r2SCAN+rVV10 gives tetragonal PdK2F5 (P4/mmm) a max. atomic moment of 0.41 μ_B, a saturation magnetization of 0.00 T and a FM stabilisation energy against the most favourable competing order of -41 meV per magnetic atom. r2SCAN+rVV10 gives triclinic Pb3B2O6 (P-1) a density of 7.78 g/cm3, a decomposition energy (negative if stable) of 37 meV atom⁻¹ and a cohesive energy of the solid of 5.41 eV atom⁻¹. r2SCAN gives tetragonal AgPdHf4 (P4/mmm) a volume per atom of 19.9 Å³ per atom. HSEsol gives Mg4Cd8Zn4Te15S (P1) a total magnetic moment per atom of 0.00 μB per atom.